| formula | system | method | remark | offset of the highest occupied level from that of the polar Pca2_1 film, aligned at the anions [eV] | CBM relative to the polar Pca21 film's CBM, anion-aligned [eV] |
|---|---|---|---|---|---|
| antipolar orthorhombic (Pbca) Hf0.5Zr0.5O2 with Ba on 3.12% of the cation sites and compensating vacancies on 1.56% of the O sites | clamped to the polar phase's (001) plane at +3% biaxial strain, in its own lowest orientation, one quasi-random Zr16Hf15BaO63 cell | HSE06 on r2SCAN+rVV10 geometries | not checked against measurements | -0.20 | 0.14 |
| ZrO2:In (6.25 cat%) in the monoclinic P21/c phase with compensating V_O on 1.56% of sites | clamped to the polar phase's (111) plane at +2% biaxial strain, in its own lowest orientation, one quasi-random Zr30In2O63 cell | HSE06 on r2SCAN+rVV10 geometries | not checked against measurements | -0.18 | -0.38 |
| vacancy-compensated Be-doped Hf0.5Zr0.5O2 in the antipolar Pbca structure, 3.12% Be on cation sites, 1.56% V_O on O sites | clamped to the polar phase's (001) plane at +2% biaxial strain, in its own lowest orientation, one quasi-random Zr16Hf15BeO63 cell | HSE06 on r2SCAN+rVV10 geometries | not checked against measurements | -0.11 | 0.03 |
| antipolar orthorhombic (Pbca) HfO2 with Y on 6.25% of the cation sites and compensating vacancies on 1.56% of the O sites | clamped to the polar phase's (111) plane at -3% biaxial strain, in its own lowest orientation, one quasi-random Hf30Y2O63 cell | HSE06 on r2SCAN+rVV10 geometries | not checked against measurements | -0.18 | 0.46 |
| P42/nmc tetragonal Hf0.5Zr0.5O2:N (3.12% of anion sites) with charge-compensating V_O (1.56% of O sites) | clamped to the polar phase's (111) plane at -2% biaxial strain, in its own lowest orientation, one quasi-random Hf16Zr16O61N2 cell | HSE06 on r2SCAN+rVV10 geometries | not checked against measurements | 0.13 | 0.66 |
| vacancy-compensated Gd-doped HfO2 in the antipolar Pbca structure, 6.25% Gd on cation sites, 1.56% V_O on O sites | clamped to the polar phase's (001) plane at +2% biaxial strain, in its own lowest orientation, one quasi-random Hf30Gd2O63 cell | HSE06 on r2SCAN+rVV10 geometries | not checked against measurements; 4f levels left out | -0.04 | 0.56 |
| Hf0.5Zr0.5O2:Sc (12.5 cat%) in the monoclinic P21/c phase with compensating V_O on 3.12% of sites | clamped to the polar phase's (111) plane at +2% biaxial strain, in its own lowest orientation, one quasi-random Hf14Zr14Sc4O62 cell | HSE06 on r2SCAN+rVV10 geometries | not checked against measurements; the polar phase is strongly distorted | -0.18 | -0.29 |
| vacancy-compensated Y-doped Hf0.5Zr0.5O2 in the antipolar Pbca structure, 12.5% Y on cation sites, 3.12% V_O on O sites | clamped to the polar phase's (001) plane at -2% biaxial strain, in its own lowest orientation, one quasi-random Hf14Zr14Y4O62 cell | HSE06 on r2SCAN+rVV10 geometries | not checked against measurements | -0.15 | -0.19 |
| monoclinic (P21/c) HfO2 with Al on 12.5% of the cation sites and compensating vacancies on 3.12% of the O sites | clamped to the polar phase's (001) plane at 0% biaxial strain, in its own lowest orientation, one quasi-random Hf28Al4O62 cell | HSE06 on r2SCAN+rVV10 geometries | not checked against measurements; a more distorted form of the stress-free polar phase is lower | -0.01 | 0.04 |
| Sn-substituted Hf0.5Zr0.5O2 (monoclinic, P21/c) with a Sn cation fraction of 6.25% | clamped to the polar phase's (111) plane at 0% biaxial strain, in its own lowest orientation, one quasi-random Hf15Zr15Sn2O64 cell | HSE06 on r2SCAN+rVV10 geometries | not checked against measurements; the monoclinic phase is strongly distorted | -0.16 | 0.08 |
| tetragonal (P42/nmc) phase of Hf0.5Zr0.5O2 doped with Sr on 6.25% of cation sites, with 3.12% of the O sites vacant for charge compensation | clamped to the polar phase's (001) plane at 0% biaxial strain, in its own lowest orientation, one quasi-random Hf15Zr15Sr2O62 cell | HSE06 on r2SCAN+rVV10 geometries | not checked against measurements; the tetragonal cell is distorted, and is tetragonal only on average | -0.04 | 0.43 |
| polar orthorhombic (Pca21) HfO2 with Ce on 12.5% of the cation sites | clamped to the polar phase's (001) plane at 0% biaxial strain, in its own lowest orientation, one quasi-random Hf28Ce4O64 cell | HSE06 on r2SCAN+rVV10 geometries | not checked against measurements | 0.00 | 0.00 |
| polar orthorhombic (Pca21) ZrO2 with La on 6.25% of the cation sites and Nb on 6.25% of the cation sites | clamped to the polar phase's (001) plane at +2% biaxial strain, in its own lowest orientation, one quasi-random Zr28La2Nb2O64 cell | HSE06 on r2SCAN+rVV10 geometries | not checked against measurements | 0.00 | 0.01 |
| tetragonal P42/nmc phase of Hf0.5Zr0.5O2 with 1.56% of the O sublattice left vacant without charge compensation | clamped to the polar phase's (111) plane at 0% biaxial strain, in its own lowest orientation, one quasi-random Hf16Zr16O63 cell | HSE06 on r2SCAN+rVV10 geometries | not checked against measurements | 0.21 | 0.08 |
| HfO2:Er (6.25 cat%) in the monoclinic P21/c phase with compensating V_O on 1.56% of sites | clamped to the polar phase's (001) plane at -2% biaxial strain, in its own lowest orientation, one quasi-random Hf30Er2O63 cell | HSE06 on r2SCAN+rVV10 geometries | not checked against measurements; 4f levels left out | -0.10 | 0.32 |
| Pca2₁ ZrO2 with 6.25% Mg on cation sites, compensated by vacancies on 3.12% of O sites | clamped to the polar phase's (001) plane at 0% biaxial strain, in its own lowest orientation, one quasi-random Zr30Mg2O62 cell | HSE06 on r2SCAN+rVV10 geometries | not checked against measurements; the polar phase is strongly distorted; the best-oriented polar phase is strongly distorted | 0.00 | -0.01 |
| polar orthorhombic ZrO2 (No. 29) with 3.12% of the anions replaced by N and 1.56% of the O sites vacant to balance charge | clamped to the polar phase's (111) plane at -2% biaxial strain, in its own lowest orientation, Zr32O61N2 cell | HSE06 on r2SCAN+rVV10 geometries | not checked against measurements | 0.00 | 0.00 |
| Pca2₁ HfO2 with 12.5% Y on cation sites, compensated by vacancies on 3.12% of O sites | clamped to the polar phase's (111) plane at +2% biaxial strain, in its own lowest orientation, one quasi-random Hf28Y4O62 cell | HSE06 on r2SCAN+rVV10 geometries | not checked against measurements | 0.00 | 0.00 |